Crystal & Symmetry & Method & Remark & Result & expt. \\
\hline
Nb2Ni2Sn & Cmmm & r2SCAN meta-GGA & - & Ni–Ni nearest-neighbor distance 2.44 Å; distance between the nearest nickel and tin atoms 2.56 Å; distance between the nearest niobium and nickel atoms 2.60 Å & - \\
Rb₂Mn₂InCl₇ & I4/mmm & HSE06 hybrid DFT & - & computed minimum direct band gap 5.18 eV & - \\
AgAu5Sb & P4/mmm & r2SCAN meta-GGA & - & N(E_F) with SOC 0.40 per eV per atom & - \\
In₃CrF₆ & P4/mnc & r²SCAN+U & - & magnetization M 0.00 μB/atom & - \\
BiAlSe₃ & Ama2 & r²SCAN+rVV10 & - & computed E_g^dir (with SOC) 1.56 eV & - \\
Mg₅AuIn₂ & Pbam & r2SCAN meta-GGA & - & CIELAB lightness L* 93; a* coordinate in CIELAB color space 0.00; b* value 0.00; CIELAB chroma C* 0.00 & - \\
Fr₄PoS & P4/mmm & r²SCAN+rVV10 & - & volume per atom 54.8 A^3/atom & - \\
Mg₁₅Si & P-6m2 & r2SCAN meta-GGA & - & D(E_F) 0.42 per eV per atom & - \\
CsLiPbS₂ & C2/m & r²SCAN+rVV10 & - & effective mass of electrons along the crystallographic b axis 0.39 m_0; electron effective mass along an axis tilted 25 degrees from [10−1] 0.49 m_0; conduction-band effective mass along the [101] axis 0.78 m_0 & - \\
C₁₈H₁₄CuN₈O₈S₂ & P-1 & r²SCAN+rVV10 & - & volume per atom 10.1 A^3/atom & - \\
Mg₂TeSe & I-42d & r²SCAN with spin–orbit coupling & - & spin-orbit split-off energy 0.65 eV; spin splitting ΔE_VB 0.00 meV; CB spin splitting 0.00 meV & - \\
Y₂Ga₃Al₃(BO₃)₈ & P1 & r2SCAN meta-GGA & - & energy above hull (E_hull) 5 meV atom⁻¹; cohesion energy 6.47 eV per atom; ρ_calc 4.19 g cm⁻³ & - \\
CaZnAl & Pnma & r2SCAN meta-GGA & - & Ca 3d partial density of states at the Fermi level per eV per Ca atom 0.47; Zn 3d partial density of states at the Fermi level per eV per Zn atom 0.011; Al 3p partial density of states at the Fermi level per eV per Al atom 0.61 & - \\
Sc₃IrO₇ & C222₁ & r2SCAN meta-GGA & - & avg. Bader charge (Sc) 2.13 e; avg. Bader charge (Ir) 2.12 e; avg. Bader charge (O) -1.22 e & - \\
ScIrZn₂ & Pmmn & r2SCAN meta-GGA & - & V_zz at the Sc nucleus 3.25 ×10²¹ V/m²; asymmetry parameter of the electric field gradient at Sc 0.33; absolute value of eQV_zz/h at the scandium nucleus 17.3 MHz; position of the highest-frequency peak in the scandium NQR spectrum 3.66 MHz; V_zz at the Zn nucleus -3.00 ×10²¹ V/m²; asymmetry parameter of the electric field gradient at Zn 0.69 & - \\
Y₂Cu₂In & P4/mbm & r2SCAN meta-GGA & - & ρλ figure of merit along the worst transport axis 17.4 ×10⁻¹⁶ Ω m² & - \\
Na6TlF12 & R-3 & r²SCAN with spin–orbit coupling & - & magnetic anisotropy constant K -0.0029 MJ/m³; magnetic anisotropy ΔE -0.0008 meV per magnetic atom; spin magnetization 0.13 T & - \\
BaMo₆Te₈ & R-3 & r²SCAN+rVV10 & - & avg. Bader charge (Ba) 1.39 e; avg. Bader charge (Mo) 0.59 e; avg. Bader charge (Te) -0.61 e & - \\
K₃Sc₂PaTe₆ & C2/m & r²SCAN+rVV10 & - & magnitude of m_s(Sc) with SOC 0.17 Bohr magnetons; magnitude of m_s(Pa) with SOC 1.14 Bohr magnetons; net spin magnetisation including spin-orbit coupling 1.79 μB per formula unit & - \\
BaSnS₂ & Pm & r²SCAN+rVV10 & - & m_n* at 6° to the bc-plane normal 0.22 m_0; effective mass of electrons along the crystallographic b axis 0.33 m_0; effective mass of electrons at an angle of 6° to the crystallographic c axis 0.96 m_0 & - \\
Cs₅Np₂F₁₂ & P-1 & r²SCAN+U & - & occupation n_5p per Cs atom 5.9; Cs 5p-band center vs. E_F (occupied states) -9.20 eV; occupation n_6d per Np atom 1.1; Np 6d-band center vs. E_F (occupied states) -6.14 eV; occupation n_5f per Np atom 3.8; Np 5f-band center vs. E_F (occupied states) -1.48 eV & - \\
YHg₃ & P6₃/mmc & r2SCAN meta-GGA & - & imaginary dielectric function ε_2 (interband only) at 0.5 eV 104; imaginary dielectric function ε_2 (interband only) at 0.75 eV 60; imaginary dielectric function ε_2 (interband only) at 1 eV 47; imaginary dielectric function ε_2 (interband only) at 1.25 eV 33; imaginary dielectric function ε_2 (interband only) at 1.5 eV 26; imaginary dielectric function ε_2 (interband only) at 2 eV 13 & - \\
PuRhIrGe2 & I-4m2 & r2SCAN meta-GGA & - & occupation n_6d per Pu atom 2.3; Pu 6d-band center vs. E_F (occupied states) -3.80 eV; occupation n_5f per Pu atom 5.4; Pu 5f-band center vs. E_F (occupied states) -0.91 eV; occupation n_4d per Rh atom 8.3; Rh 4d-band center vs. E_F (occupied states) -3.12 eV & - \\
Cs3NpS4 & Cmmm & r²SCAN+rVV10 & - & magnetization M 0.00 μB/atom & - \\
Dy₂Mo₂O₇ & I4₁/a & HSE06 hybrid DFT & 4f moments left out & highest Mo on-site moment magnitude within atom-centered spheres 1.12 Bohr magnetons & - \\
Ta5Si3B & P63/mcm & r2SCAN meta-GGA & - & bulk modulus K 235 GPa & - \\
Na2Sn3Cl8 & C2/m & r²SCAN+rVV10 & - & electron effective mass m* 0.71 m_0 & - \\
Rb5AgPoO2 & P4/mmm & r²SCAN+rVV10 & - & V_zz at the Ag nucleus -26.4 ×10²¹ V/m²; asymmetry parameter of the electric field gradient at Ag 0.00; V_zz at the Po nucleus 6.45 ×10²¹ V/m²; asymmetry parameter of the electric field gradient at Po 0.00; V_zz at the O nucleus 8.81 ×10²¹ V/m²; asymmetry parameter of the electric field gradient at O 0.00 & - \\
Ag2Se & Cmcm & r2SCAN meta-GGA & - & electron effective mass m* 0.29 m_0 & Ag2Se (P212121): electron mass = 0.19 m_e (in equilibrium with silver) \\
Ni5Ga4Al & P4/mmm & r2SCAN meta-GGA & - & reflectance at 450 nm 44 %; reflectance at 550 nm 43 %; reflectance at 633 nm 36 %; reflectance at 650 nm 36 % & - \\
WCo₆Al₅ & Cmmm & r2SCAN meta-GGA & - & Drude plasma frequency 2.70 eV; v_F,rms 3.19 ×10⁵ m/s; ρ_0λ product 24.3 ×10⁻¹⁶ Ω m²; lowest free-carrier plasma energy 1.58 eV; highest plasma frequency ω_p in any direction 3.40 eV; ρλ product along the best axis 16.0 ×10⁻¹⁶ Ω m² & - \\
AlCrTaO₆ & P4₂nm & r²SCAN+U & - & distance between the nearest aluminum and oxygen atoms 1.90 Å; distance between the nearest chromium and oxygen atoms 1.90 Å; distance between the nearest tantalum and oxygen atoms 1.95 Å & - \\